First-principles data

Task: estimate the LAK on r²SCAN geometries result for an O atom (neighbours In at 2.07 Å (which has 5 O), Zn at 2.08 Å (4 O), In at 2.12 Å (5 O); 2.0 Å from the defect) at an O vacancy holding one H (charge -1; as H on metal; the missing O was bonded to 3 In and 1 Zn; nearest metals Zn at 1.5 Å, Zn at 1.7 Å, Zn at 1.8 Å, Zn at 2.4 Å and Zn at 3.2 Å) in amorphous InGaZnO4 (remark: such values missed their lab check; a learned potential made the glass; metals trap two of the electrons, and in HSE06 such forms are almost never as stable as charge +1; includes a lasting rearrangement of the glass; the sign means little, as η is near 1).
Answer: ¹⁷O quadrupole coupling C_Q (eQV_zz/h) -2.17 MHz and EFG asymmetry parameter η 0.83

Task: estimate the DFT (r2SCAN) result for an O atom (bonded to 1 In and 3 Zn; 3.17 Å from the defect) at an O vacancy (charge 0; the missing O was bonded to 2 In and 2 Zn; nearest metals Zn at 1.6 Å, In at 2.0 Å, Zn at 2.1 Å, In at 2.3 Å and Zn at 3.4 Å) in amorphous In-Zn mixed oxide with a molar In-to-Zn ratio of 1:1 (remark: such values missed their lab check; a learned potential made the glass; it may ionize in a larger cell).
Answer: ¹⁷O quadrupole coupling C_Q (eQV_zz/h) -1.78 MHz and EFG asymmetry parameter η 0.29

Q: What does LAK on r²SCAN geometries give for an O atom (bonded to 2 In and 1 Ga; 2.59 Å from the defect) at an O vacancy holding one H (charge +1; as H on metal; the missing O was bonded to 2 In, 1 Ga and 1 Zn; nearest metals In at 2.0 Å, In at 2.2 Å, Ga at 2.3 Å, Zn at 2.9 Å and Ga at 3.3 Å) in a-InGaZnO (In:Ga:Zn = 3:1:2) (remark: such values missed their lab check; a learned potential made the glass)?
A: The ¹⁷O quadrupole coupling C_Q (eQV_zz/h) is 5.10 MHz.